Computed values

Formula  Space group  Case  Method  Remark  Result
Yb3Cu4Si4  C2/m  -  r2SCAN+SOC  -  DOS within ~0.4 eV of E_F 2.715 states/eV per atom
Pd3Te4  C2/m  neutral Pd vacancy (7-fold site), 28-atom cell  HSE06  -  DOS within ~0.4 eV of E_F 0.431 states/eV per atom
PtNb2S6  -  neutral Nb-site vacancy (VNb) in a sheet, 27-atom simulation cell  HSE03  doubtful: the average over energy may be far from the value at the Fermi level itself, and can even change the other way  DOS within ~0.4 eV of E_F 0.137 states/eV per atom
Ge4P5N3  R3, no. 146  -  PBEsol  -  DOS within ~0.4 eV of E_F 0.216 states/eV per atom
TaRuO4  I41md, no. 109  -  LDA  -  DOS within ~0.4 eV of E_F 0.415 states/eV per atom; spin polarisation in the vicinity of the Fermi level -5.53 %; largest on-site spin moment 0.396 Bohr magnetons
SnSi6C2Ge5  R3m  Pb substituting for Si (site 5 of 6), 1 in 18  GFN1-xTB (tight binding)  -  DOS within ~0.4 eV of E_F 0.118 states/eV per atom
Sc3C  R-3m, no. 166  -  PBEsol  -  DOS within ~0.4 eV of E_F 1.161 states/eV per atom
Hf3Te2  I4/mmm, no. 139  -  LDA+SOC  -  DOS within ~0.4 eV of E_F 0.648 states/eV per atom